FeCoNi4 (P21/m) | EAM (force field) | shear modulus (Hill average): 71.38 GPa | Young's modulus (Hill average): 187.4 GPa | Poisson's ratio (Hill average): 0.313 | longitudinal speed of sound in a polycrystal: 5.471 km/s | transverse speed of sound in a polycrystal: 2.856 km/s | elastic Debye temperature: 427.0 K